First-principles data

With r²SCAN, we obtain for Ba$_2$Ag$_2$O$_5$ (P4$_2$/m, tetragonal) a formation energy from the elements of -1.4 eV atom⁻¹.
Calculations on Ni$_{12}$In$_2$AlTe$_2$ (I4mm, tetragonal) with r²SCAN yield a formation energy from the elements of -0.2 eV atom⁻¹.
With r²SCAN, we obtain for ScAlO$_3$ (P6$_3$/mmc, hexagonal) a formation energy from the elements of -3.6 eV atom⁻¹.
With r²SCAN, we obtain for Ca2YMoO5N (Cmc21) a formation energy from the elements of -2.8 eV atom⁻¹.
Calculations on AgWO$_3$ (Pm-3m, cubic) with r2SCANh yield a formation energy from the elements of -1.6 eV atom⁻¹.
With r²SCAN, we obtain for Lu3TaO7 (P-1) a formation energy from the elements of -3.7 eV atom⁻¹.
With r²SCAN, we obtain for U$_2$Nb$_3$Al$_2$Si$_2$ (Pnma, orthorhombic) a formation energy from the elements of -0.4 eV atom⁻¹.
Calculations on Ag$_3$Ru$_2$Sb(SO$_4$)$_6$ (P1, triclinic) with r2SCAN+U yield a formation energy from the elements of -1.3 eV atom⁻¹.
With r²SCAN, we obtain for AlV2O6(OH) (Cmmm) a formation energy from the elements of -2.5 eV atom⁻¹.
With HSE, we obtain for Y$_3$IrO$_6$ (R-3, rhombohedral) a formation energy from the elements of -2.9 eV atom⁻¹.
With r2SCAN+rVV10, we obtain for K$_4$PtSn$_5$Ge$_4$ (I4mm, tetragonal) a formation energy from the elements of -0.2 eV atom⁻¹.
Calculations on Hf$_7$Pd$_{35}$Te$_{12}$ (C2/m, monoclinic) with r²SCAN yield a formation energy from the elements of -0.6 eV atom⁻¹.
With r2SCAN+rVV10, we obtain for Li3Cd28VSe32 (P-43m) a formation energy from the elements of -0.7 eV atom⁻¹.
With r²SCAN, we obtain for Ca$_4$Al$_2$Sb$_2$Se$_3$ (P6$_3$/mmc, hexagonal) a formation energy from the elements of -1.5 eV atom⁻¹.
With r²SCAN, we obtain for VO$_2$F (Cc, monoclinic) a formation energy from the elements of -2.6 eV atom⁻¹.
With r²SCAN, we obtain for Ta2O3 (P4/mmm) a formation energy from the elements of -2.5 eV atom⁻¹.
Calculations on TiMo$_3$Co$_3$NiSi$_4$ (Pm, monoclinic) with r²SCAN yield a formation energy from the elements of -0.5 eV atom⁻¹.
With HSEsol, we obtain for LiSr2MgZnGaN4 (P21) a formation energy from the elements of -0.7 eV atom⁻¹.
With r2SCAN+rVV10, we obtain for Ta$_8$PdCu (R-3m, rhombohedral) a formation energy from the elements of 0.1 eV atom⁻¹.
With r²SCAN, we obtain for LiBaAl$_3$N$_4$ (P4$_2$/m, tetragonal) a formation energy from the elements of -1.3 eV atom⁻¹.
With r2SCAN+rVV10, we obtain for HfTe$_8$ (P-31m, trigonal) a formation energy from the elements of -0.3 eV atom⁻¹.
Calculations on FeSb$_2$ (Pnnm, orthorhombic) with r²SCAN yield a formation energy from the elements of 0.1 eV atom⁻¹. As measured, it has a formation enthalpy of -15.1 kJ/mol (298 K).
Calculations on Mg$_2$CdAs$_2$ (P4$_2$/nmc, tetragonal) (spin-unpolarized) with r²SCAN yield a formation energy from the elements of -0.6 eV atom⁻¹.
Calculations on NdCoSi (P2$_1$3, cubic) with r2SCAN+rVV10 yield a formation energy from the elements of -0.6 eV atom⁻¹.